Simulation summary

Calculations on a film with its surfaces parallel to the (112̄0) planes of intermetallic LaY₄Al₂ (slab thickness of about 8 Å, surface indexed in the ordered cell) with PBEsol yield a calculated band gap of 0.0 eV. With HSE06, we obtain for the (110) face of Ag₂GeS₂Se (space group #36) (12.0 Å thin film) a VBM depth below vacuum of 6.3 eV. With PBEsol, we obtain for a film with its surfaces parallel to the (110) planes of intermetallic TiRuRhZn (~8 Å thick, outermost Rh replaced by Pd) (remark: doubtful) a density of states within about 0.2 eV of the Fermi energy of 0.589 states/eV per atom. With TM, we obtain for the (100) face of α-cristobalite germania (12.5 Å thin film) a CBM depth below vacuum of 4.6 eV.